## K3LiI4 [Pm-3m]
PBE results
computed E$_{gap}$: 3.39 eV

## tetragonal In$_{2}$AlPAs$_{2}$ [No. 119]
LDA results
directional harmonic mean hole mass ⟨1/m$_{h}$*⟩⁻¹: 0.084 m_e

## rhombohedral GeSiC$_{2}$ [No. 160]
PBEsol on HSE06 bands + SOC results
remark: doubtful
in-plane (ab) hole mobility at 300 K: 445.8 cm2/V·s
μ$_{h}$ along c at 300 K: 50.15 cm2/V·s
average μ$_{h}$ in the strain plane at 300 K: 248.0 cm2/V·s
hole mobility perpendicular to the strained plane at 300 K: 445.8 cm2/V·s

## Hf2TiN3 [P-3m1], on the lattice of Hf2TiC3
LDA results
near-Fermi-level density of states (DOS, window half-width ≈ 0.2 eV): 0.367 states/eV per atom

## PtCu [I41/amd]
PBEsol results
near-Fermi-level density of states (DOS, window half-width ≈ 0.2 eV): 0.802 states/eV per atom
average Fermi velocity: 2.859 10⁵ m/s
directionally averaged bare plasma frequency: 4.434 eV
intraband plasma energy for polarisation parallel to the basal plane: 4.344 eV
⟨ρλ⟩ (orientational average): 12.24 10⁻¹⁶ Ω m²
in-plane ρλ product: 13.36 10⁻¹⁶ Ω m²

## B2 RhAl, at 6 GPa
PET-OMAD-S (machine-learned potential) results
Hill-averaged shear modulus G$_{H}$: 110.4 GPa
Hill-averaged Young's modulus: 283.3 GPa
C$_{11}$: 338.6 GPa
C$_{12}$: 157.7 GPa
C$_{44}$: 126.1 GPa
ν$_{VRH}$: 0.283

## hexagonal YAuGe [No. 186]
PET-OMat-S (machine-learned potential) results
heat of formation: -0.85 eV/atom

## trigonal PdNiSn$_{2}$ [No. 164]
r²SCAN results
computed E$_{gap}$: 0.00 eV